According to r2SCAN, Ta₄CoCuAl₄ in Amm2 has a density of states within about 0.2 eV of the Fermi energy of 0.462 states/eV per atom, a DOS spin polarization near E_F of 11.99 % and a largest single-site spin moment (m_max) of 1.448 μB. According to PBEsol, Pt2CuIn in I4/mmm has a density of states within about 0.2 eV of the Fermi energy of 0.281 states/eV per atom, a ⟨v_F⟩ of 9.510 10⁵ m/s, an isotropic shear modulus μ (Hill approximation) of 62.47 GPa, a modulus of elasticity (Hill average) of 169.6 GPa, an elastic modulus C11 of 254.4 GPa and an elastic modulus C12 of 167.4 GPa. According to r²SCAN+rVV10, HfSnS₂Te₂ in P-3m1 has a density of states within about 0.2 eV of the Fermi energy of 0.169 states/eV per atom. At the MS0 level, SnFe₃Ge₂ in P6/mmm shows a density of states within about 0.2 eV of the Fermi energy of 0.528 states/eV per atom, a DOS spin polarization near E_F of -4.73 % and a largest single-site spin moment (m_max) of 2.113 μB. According to r2SCAN, FeNiP in P4/nmm has a density of states within about 0.2 eV of the Fermi energy of 0.431 states/eV per atom, a DOS spin polarization near E_F of 20.49 % and a largest single-site spin moment (m_max) of 1.835 μB. At the HSE06 level, TiMoSi₃C₅ in P3m1 (+2% biaxial strain in the (0001) plane) shows a density of states within about 0.2 eV of the Fermi energy of 0.205 states/eV per atom. According to mBEEF, Sr₂ZnSi₃ in Cm (on the lattice of Sr2ZnAl3) (remark: doubtful: a control may not isolate what it is meant to, or may not be quite as described) has a density of states within about 0.2 eV of the Fermi energy of 0.393 states/eV per atom. At the HISS level, Zr3NiO in Cmcm (+1% biaxial strain in the (001) plane) shows a density of states within about 0.2 eV of the Fermi energy of 0.442 states/eV per atom, a total energy per atom referenced to zero strain of 3.326 meV/atom and an average of the two in-plane principal stresses (tension taken as positive) of 3.385 GPa.